Simulation summary

- ZrSn2Te6, sheet: PET-OMat-S (machine-learned potential) formation energy per atom -0.34 eV atom⁻¹
- Li2Cl3 (R-3c): DFT (LDA) formation energy per atom -1.47 eV atom⁻¹
- Ni1 Pt1 S2 (P-3m1, no. 164): DFT-PBEsol formation energy per atom -0.18 eV atom⁻¹
- ordered YSc0.5In0.5N2 (R3m, no. 160): DFT-PBE formation energy per atom -1.23 eV atom⁻¹
- La2 Na2 O10 Sn3 (I4/mmm, no. 139): DFT-PBEsol formation energy per atom -2.18 eV atom⁻¹
- Mg4 O1 Sb2 (I4/mmm, no. 139): SevenNet-l3i5 (machine-learned potential) formation energy per atom -0.97 eV atom⁻¹
- N1 V1 (P63mc, no. 186): DFT (LDA) (remark: doubtful: it includes the strain energy of another functional's geometry) formation energy per atom -1.15 eV atom⁻¹ [lab value: N1 V1 (Fm-3m): formation enthalpy = -217.2 kJ/mol (298 K)]
- HgBi3 (I4/mmm): vdW-DF-cx formation energy per atom 0.05 eV atom⁻¹
- ordered LiCl0.75Br0.25 (C2/m, no. 12): MACE-MPA-0 (machine-learned potential) formation energy per atom -1.84 eV atom⁻¹
- Ge3 Si5 W1 Zr3 (P2, no. 3): DFT-PBE formation energy per atom -0.41 eV atom⁻¹
- Co2 Ni1 Ru1 (P4/mmm, no. 123): DFT-PBEsol formation energy per atom 0.15 eV atom⁻¹
- Ga2InBi3 (P-3m1): PET-OMat-S (machine-learned potential) formation energy per atom 0.12 eV atom⁻¹
- MnZrO3 (R3c): DFT-PBE formation energy per atom -2.54 eV atom⁻¹
- In1 S6 Sb3, sheet: DFT-PBEsol formation energy per atom -0.33 eV atom⁻¹
- Nd4 O8 Pb1 Sr1 (Amm2, no. 38): DFT-PBE formation energy per atom -2.87 eV atom⁻¹
- C2 W1 Zr1 (Pmm2, no. 25): DFT-PBE formation energy per atom -0.06 eV atom⁻¹
- B2 N1 P1 (P-4m2, no. 115): DFT (r2SCAN) formation energy per atom -0.33 eV atom⁻¹
- C2 Cr1 Hf1 (P4/mmm, no. 123): DFT-PBE (remark: not the ground state; doubtful: the cell isn't fully relaxed) formation energy per atom -0.18 eV atom⁻¹
- Co1 Cu1 (R-3m, no. 166): vdW-DF-cx (remark: doubtful: it includes the strain energy of another functional's geometry) formation energy per atom 0.14 eV atom⁻¹
- ordered CaSiSe1.5Te1.5 (Cm, no. 8): DFT-PBE (remark: doubtful: it includes the strain energy of another functional's geometry) formation energy per atom -0.61 eV atom⁻¹
- Cu1 O2 Zn1 (R3m, no. 160): DFT (LDA) (remark: doubtful: it includes the strain energy of another functional's geometry) formation energy per atom -1.16 eV atom⁻¹
- Bi1 K1 O6 Ti2 (I-42m, no. 121): SevenNet-0 (machine-learned potential) formation energy per atom -2.42 eV atom⁻¹
- Bi8Se3S (P3m1): MS2 (remark: doubtful: it includes the strain energy of another functional's geometry) formation energy per atom -0.13 eV atom⁻¹
- Lu1 Y1 (Pm-3m, no. 221): SCAN (remark: doubtful: it includes the strain energy of another functional's geometry) formation energy per atom 0.13 eV atom⁻¹
- Co1 Pd1 Ru2 Si8 (R-3m, no. 166): DFT (r2SCAN) (remark: doubtful: it includes the strain energy of another functional's geometry) formation energy per atom -0.28 eV atom⁻¹
- CuAu-ordered In0.5Ga0.5Sb: SevenNet-l3i5 (machine-learned potential) formation energy per atom -0.12 eV atom⁻¹
- ordered Hg0.5Cd0.5Se0.25S0.25Te0.5 (Pmm2, no. 25): WC (remark: doubtful: it includes the strain energy of another functional's geometry) formation energy per atom -0.31 eV atom⁻¹
- Ca1 O6 Pb1 Zr2 (I-42m, no. 121): DFT-PBE (remark: doubtful: it includes the strain energy of another functional's geometry) formation energy per atom -2.85 eV atom⁻¹
- Mn1 S1 (Fm-3m, no. 225): DFT (LDA) (remark: not the ground state; doubtful: it includes the strain energy of another functional's geometry) formation energy per atom -0.33 eV atom⁻¹ [lab value: Mn1 S1 (amorphous): formation enthalpy = -1.11 eV/atom (298 K, precipitated)]
- C3 Ge5 (Pm, no. 6): PET-MAD-S 1.6 (machine-learned potential) formation energy per atom 0.57 eV atom⁻¹
- Cl1 Hg2 P1 (P3m1, no. 156): DFT (LDA) formation energy per atom -0.20 eV atom⁻¹
- Mn4 V1 W1 Zr2 (R-3m, no. 166): PET-OMat-S (machine-learned potential) formation energy per atom -0.09 eV atom⁻¹